[r2SCAN+rVV10] freestanding (001)-oriented tetragonal Hf₀.₅Zr₀.₅O₂ (P42/nmc) thin film with a thickness of 8 cation layers, indexed on a 3.6 × 3.6 × 5.2 Å cell, Hf and Zr in alternate planes, with 2 × (O replaced by 2 F) on each face per 26 Å² cell (remark: not checked against measurements; the film left that phase as it relaxed, and what it became depends on the search; the k-mesh can miss a band edge): ionisation energy (mean of both faces) = 8.60 eV, electron affinity (mean of both faces) = 3.92 eV, calculated band gap (counting any surface states) = 4.7 eV
[HSE06 on r2SCAN+rVV10 geometries] a free-standing (010) film of 6 cation layers cut from polar orthorhombic (Pca21) HfO2, polar axis c, at -1.5% biaxial strain, bare (remark: this method missed its lab check; the k-mesh can miss a band edge): ionisation energy (from the bulk band edge, mean of both faces) = 8.79 eV
[one-shot HSE06 on r2SCAN+rVV10 orbitals and geometries] isolated slab with 6 metal-atom layers built from bulk P21/c ZrO₂ in the (100) orientation, in-plane lattice relaxed, with areas as cut, bare (remark: this method missed its lab check; the k-mesh can miss a band edge): ionisation energy (from the bulk band edge, mean of both faces) = 8.52 eV